| compound | system | method | remark | E_seg at the most stable site vs. the same site type in bulk NiSi (negative if bound) [eV] |
|---|---|---|---|---|
| (110)-twinned MnP-type NiSi with Ni replaced by Cu at the twin boundary | solute coverage of 1.47 nm⁻² | r2SCAN | not checked against measurements | -0.27 |